β-Si₃N₄(0001), surface coverage 6.0 NH₂ nm⁻² and 6.0 NH nm⁻², reaction N-H* + SiH3(NSi2H6) → N-SiH2(NSi2H6)* + H2 (first ligand exchange), 1.50 nm² cell; r2SCAN+rVV10; H-H distance at the transition state (a bond that the reaction forms): 1.17 Å; Si-N distance at the transition state (a bond that the reaction forms): 1.79 Å; N-H distance at the transition state (a bond that the reaction breaks): 1.20 Å; Si-H distance at the transition state (a bond that the reaction breaks): 2.64 Å; lower bound on the transition state's imaginary frequency: 885 cm-1
interstitial H₂ in a-InGaZnO with In:Ga:Zn = 1:4:1, mean over sites beside voids; HSE06 (relaxed in HSE06) + transition-state theory with r2SCAN prefactors (remark: a learned potential made the glass; not checked against measurements); log10 of the lowest-barrier hop's rate per second (charge 0, H2 moves to another place, at 100 °C): -3.2; log10 of the lowest-barrier hop's rate per second (charge 0, H2 moves to another place, at 250 °C): 1.3; log10 of the lowest-barrier hop's rate per second (charge 0, H2 moves to another place, at 400 °C): 3.7
magnesium-doped ZrO₂, antipolar orthorhombic phase (Pbca), 3.12% of cation sites doped, 1.56% of oxygen sites vacant as compensation, clamped to the polar phase's (111) plane at -1% biaxial strain, in its own lowest orientation, one quasi-random Zr31MgO63 cell; r2SCAN meta-GGA (remark: not checked against measurements); energy relative to the polar Pca21 film: -10.2 meV per formula unit
bare TiN(100), surface N atom (bonded to 5 Ti, and to Zr of the adsorbate; 0.1 Å above the adsorbate-free surface's top heavy atom) beside intact adsorbed ZrCl4, coverage 0.86 per nm²; PBEsol ΔSCF on r2SCAN+rVV10 geometries (remark: its lab check passed, but had no case like this); core-level N 1s binding energy (from the Fermi level, calibrated to one measured line): 397.85 eV; core-level N 1s binding-energy shift (relative to the substrate's own line): 0.42 eV
SiCl₂ on the Si-terminated (111) surface of C54-phase TiSi₂; detailed balance with unit sticking on rev-vdW-DF2 (remark: this method missed its lab check on binding energies); log10 of the desorption rate constant in s⁻¹ (200 °C): -3.2; log10 of the desorption rate constant in s⁻¹ (300 °C): 0.2; log10 of the desorption rate constant in s⁻¹ (400 °C): 2.6
freestanding ZrO₂ membrane with (010) faces and 4 cation layers, derived from the polar oIII polymorph (Pca2_1), polar axis c, with 2 × (O replaced by 2 F) on each face per 27 Å² cell; one-shot HSE06 on r2SCAN+rVV10 orbitals and geometries (remark: not checked against measurements; it may have no barrier to the lower form; only metastable; the k-mesh can miss a band edge); electron affinity (from the bulk band edge, face with the higher vacuum level): 4.88 eV; electron affinity (from the bulk band edge, face with the lower vacuum level): 3.11 eV
S substituting for Co at the coincidence interface of Si-terminated CoSi2(111) with Ti(0001), one solute atom per 0.86 nm², matched at 7:12 surface cells, rotated by 10.9°, Ti strained by -2.2% and -2.2%; GGA-PBEsol (remark: the same calculation in r2SCAN missed its lab check; an idealized interface, with no sites tried inside the Ti; the partner has distorted; the fracture surfaces are metastable; a lower, rearranged form isn't counted; the interface was relaxed in a higher electronic state; the conductor would break within itself first); Rice-Wang change in the work of separation per solute atom (negative if embrittling) (solute on the Ti fracture surface): -3.50 eV
one niobium atom on an unsupported 1H-phase MoS₂ monolayer with one sulfur vacancy on the upper side; HSE06+rVV10 on r2SCAN+rVV10 geometries (remark: the same calculation in r2SCAN+rVV10 missed its lab check); binding energy (at its deepest site, against the free atom, positive if bound): 5.82 eV; energy relative to the free atom (at the transition state for passing through): -1.54 eV; energy relative to an adatom on the pristine sheet (at its deepest site): -3.13 eV; energy relative to an adatom on the pristine sheet (at the transition state for passing through): 1.15 eV
a-HfO₂ with a surface OH coverage of 6.7 per nm², reaction O-H* + Hf(NMe2)4 → O-Hf(NMe2)3* + HNMe2 (Hf(NMe2)4 = tetrakis(dimethylamido)hafnium) at a full inhibitor layer of butylphosphonic acid (bound by BuPO3H2 + OH* → PC4H10O3* + H2O; 3.3 per nm²), less one molecule per cell,, 1.19 nm² cell, gas at 10 Pa; transition-state theory on HSE06-D3(BJ)//r2SCAN+rVV10 (remark: not checked against measurements; one patch of a glass that a learned potential made; other bonds change too; with estimated vibrations); log10 of the net rate per site in s⁻¹, ignoring competing reactions (150 °C): 3.9; log10 of the net rate per site in s⁻¹, ignoring competing reactions (250 °C): 2.3; log10 of the net rate per site in s⁻¹, ignoring competing reactions (350 °C): 0.9
bare W(110), surface W atom (bonded to 10 W, and to C and S of the adsorbate; level with the adsorbate-free surface's top heavy atom) beside reacted PhSH (split into C6H5S (on W) and H (on W)), coverage 0.88 per nm²; r2SCAN ΔSCF on r2SCAN+rVV10 geometries (remark: its lab check passed, but had no case like this; other products may be lower); core-level W 4f7/2 binding energy (from the Fermi level, calibrated to one measured line): 31.48 eV; core-level W 4f7/2 binding-energy shift (relative to the substrate's own line): 0.09 eV; initial-state part of the W 4f7/2 shift (relative to the substrate's own line): 0.19 eV; final-state (screening) part of the W 4f7/2 shift (relative to the substrate's own line): -0.10 eV
the gas-phase dissociative ionization e⁻ + AlH2(vinyl) → AlH2⁺ + C2H3 + 2 e⁻; CCSD(T)//ωB97X-D3(BJ) (remark: not checked against measurements); thermochemical threshold energy at 0 K: 11.00 eV
vacant N site near the interface of SiO₂ on Si₃N₄, 2.4 Å into the amorphous Si3N4 from interface 2, at a site bonded to 3 Si; HISS (remark: one site in one model; shallow levels aren't counted); stable charge with the Fermi level at the VBM of amorphous Si3N4: 1 e; stable charge with the Fermi level at the CBM of amorphous Si3N4: -1 e
copper (Fm3̄m), in tension along [111], other stresses relaxed; r2SCAN meta-GGA (remark: past the first instability in r2SCAN); strain energy (at 12.5% tensile strain): 99.9 meV/atom; strain energy (at 15% tensile strain): 135.7 meV/atom; strain energy (at 17.5% tensile strain): 173.8 meV/atom; strain energy (at 18.1% tensile strain): 182.9 meV/atom; strain energy (at 18.8% tensile strain): 192.8 meV/atom; strain energy (at 20% tensile strain): 212.7 meV/atom
alpha-quartz silicon(IV) oxide (P3₂21), P-F pair (PSi–FO), charge -1, spin 1/2, about C1 symmetry, nucleus: O with 2 Si at 1.60 to 1.67 Å, 3.69 Å from the atom with the most spin; PBEsol on HSE06 geometries (remark: this charge is never the stable one); isotropic ¹⁷O hyperfine coupling a: -24.6 MHz; axial ¹⁷O hyperfine coupling b (A∥ = a + 2b): -5.01 MHz; quadrupole coupling eQVzz/h of ¹⁷O: -4.59 MHz; net spin on the atom (in its Voronoi cell): 0.037 electrons
pristine p(2×2)-reconstructed Si(100) with buckled dimers, C atom (bonded to 3 H and N; C-N 1.46 Å) of intact adsorbed HfCp(NMe2)3, coverage 0.85 per nm²; HSE06 ΔSCF on r2SCAN+rVV10 geometries (remark: not checked against measurements; partly dissociated, with a bond stretched by over 18%); core-level C 1s binding-energy shift (relative to C bonded to 3 H and N in gaseous HfCp(NMe2)3): -0.19 eV
uncovered (111) face of rhodium, Si atom (in SiH; bonded to H, and to 3 Rh of the surface; one of 2 alike) of reacted Si2H6 (split into H2Si2 (on Rh) and 4 × H (on Rh)), coverage 1.01 per nm²; PBEsol ΔSCF on r2SCAN+rVV10 geometries (remark: not checked against measurements; other products may be lower); core-level Si 2p3/2 binding-energy shift (relative to Si bonded to 3 H and Si in gaseous Si2H6, after adding the adsorbate-free surface's work function): -1.93 eV
gaseous NCCHO; PBE0-D3(BJ); C-N distance: 1.15 Å; C-C distance: 1.47 Å; C-H distance: 1.10 Å; C-O distance: 1.20 Å
amorphous Ga2O3, Ga atom (bonded to 5 O at 1.87 to 2.11 Å), defect-free, quenched sample 1; r2SCAN meta-GGA (remark: such values missed their lab check; a learned potential made the glass); quadrupole coupling C_Q of ⁷¹Ga: -15.0 MHz; field-gradient asymmetry η: 0.59
formation of [Cu(CH₃S)(H₂O)₄]⁺ from [Cu(H₂O)₆]²⁺ and CH₃S⁻ with release of 2 H₂O in aqueous solution, ligand, in any protonation state: methanethiolate; PBE0-D3(BJ)/SMD//B3LYP-D4 with no outer waters (remark: the same calculation in ωB97M-V/SMD missed its lab check; the method's mean absolute error on like measurements is 8.8 log units); log10 of the binding constant at 25 °C: 23.0
reaction Al(N(CH3)2)* + H* → Al* + HN(CH3)2* on Al-terminated RuAl(100); r2SCAN+rVV10//rev-vdW-DF2 (remark: the same calculation in rev-vdW-DF2 missed its lab check); activation barrier from the separately adsorbed reactants: 1.70 eV
rhodium monosilicide (Pnma), unsupported (001) film with a thickness of 0.32 nm, made, 4 atomic layers, both faces Si-terminated and cut 0.93 Å above the next Rh layer; r2SCAN meta-GGA (remark: the relaxation wasn't fully converged; magnetic here, unlike the bulk, perhaps spuriously; functionals differ widely on its moments); largest atomic magnetic moment: 0.31 μB; lowest atomic magnetic moment (negative if opposed to the largest): 0.11 μB; net sum of the atomic magnetic moments (per 4-atom cell): 0.84 μB
titanium-doped wurtzite ZnO (2.08% of the cation sites) with 2.08% compensating cation vacancies, stress-free, one quasi-random Zn46TiO48 cell; GGA-PBEsol (remark: not checked against measurements); lattice constant a: 3.233 Å; lattice constant c: 5.213 Å
indium gallium zinc oxide (P2/m), substitutional Rh impurity at the Ga site (RhGa), Ga and Zn ordered in rows, charge +1, spin 1/2, about Cs symmetry, nucleus: Zn with 4 O at 1.96 to 2.06 Å, 3.42 Å from the atom with the most spin, mean of 2 alike; DD-PBE0 on HSE06 geometries (remark: the isotropic part lacks core polarization); isotropic ⁶⁷Zn hyperfine coupling a: 4.31 MHz; axial ⁶⁷Zn hyperfine coupling b (A∥ = a + 2b): 1.00 MHz
rutile modification of TiO₂, (110) film strained 50% of the way to the lattice of RuO2, space group Cmm2, the ideal rutile cell's axes a ≤ b; DFT-LDA (remark: not checked against measurements; functionals disagree on how polar it is; undoped rutile TiO2 comes out much too soft); mean polar displacement of Ti along a: 0.000 Å; mean polar displacement of Ti along b: 0.000 Å; mean polar displacement of Ti along c: 0.033 Å